DFT results

When Ba₂SrPbPt₂O₆ (space group Cm) is calculated with r2SCAN+rVV10, the ΔE_f is -1.93 eV/atom.

When In₂SnTe (space group I4̄2d) is calculated with TPSS (remark: doubtful: it includes the strain energy of another functional's geometry), the ΔE_f is -0.10 eV/atom.

We ran GGA-PBEsol on GeSnSeTe (space group R3̄m) and found that its ΔE_f is -0.25 eV/atom.

When Mg₃NbSbO₈ (space group R3m) is calculated with DFT-LDA (remark: doubtful: it includes the strain energy of another functional's geometry), the ΔE_f is -2.61 eV/atom.